Calculated properties

crystal	space group	system	functional	result	measured
quartz-type boron arsenate	-	-	HSE06 hybrid DFT	calculated direct band gap 6.75 eV; theoretical density 3.95 g/cc; energy above the lowest-energy combination of other phases 41 meV per atom	density = 4.004 g/cm³ (high-pressure trigonal, quartz type, calculated from X-ray cell)
Ba$_{2}$O$_{7}$S$_{2}$	Pm	-	r2SCANh	calculated direct band gap 5.04 eV; theoretical density 4.40 g/cc; energy above the lowest-energy combination of other phases 21 meV per atom	-
Al$_{2}$Sb$_{4}$SiZn	I$\bar{4}$2m	-	HSE06+D3	calculated direct band gap 1.58 eV; theoretical density 4.83 g/cc	-
Cl$_{6}$HgRe	R3	-	HSE06 hybrid DFT	calculated direct band gap 2.53 eV	-
Ga$_{2}$Mg$_{2}$O$_{5}$	C2/m	-	r2SCAN meta-GGA	calculated direct band gap 2.96 eV	-
NaAuSe	Cmcm	no spin	r2SCAN+rVV10	calculated direct band gap 2.30 eV	-
CuFe$_{2}$NaSSe$_{3}$	Cm	-	r2SCAN meta-GGA	calculated direct band gap 0.98 eV	-
Cs3SbS2F4	Pc	-	HSE06 hybrid DFT	calculated direct band gap 2.58 eV	-
K$_{2}$NiO$_{3}$	Cmcm	-	r2SCAN meta-GGA	calculated direct band gap 0.69 eV	-
Cl$_{6}$MnRb$_{2}$Ti	C2/m	-	HSE06 hybrid DFT	calculated direct band gap 2.80 eV; theoretical density 2.88 g/cc	-
Ba$_{2}$I$_{6}$Sr	P$\bar{3}$	-	HSE06 hybrid DFT	calculated direct band gap 4.58 eV	-
FeInO$_{5}$Sr$_{2}$	Ima2	-	HSE06 hybrid DFT	calculated direct band gap 3.28 eV	-